Calculations on the ligand transfer F* + Al(C2H5)3 → C2H5* + AlF(C2H5)2, which hands C2H5 to a top Hf atom (originally bonded to 6 F) on amorphous HfF₄ (1.39 nm² supercell) with r2SCAN+rVV10 (remark: one site of one small amorphous model) yield a r(C-Hf) at the TS, bond formed of 2.27 Å, a r(Al-F) at the TS, bond formed of 1.77 Å, an Al-C separation at the saddle point (bond broken in the reaction) of 2.72 Å, a F-Hf separation at the saddle point (bond broken in the reaction) of 2.11 Å and a lower limit of the imaginary vibrational frequency at the transition state of 108 cm⁻¹.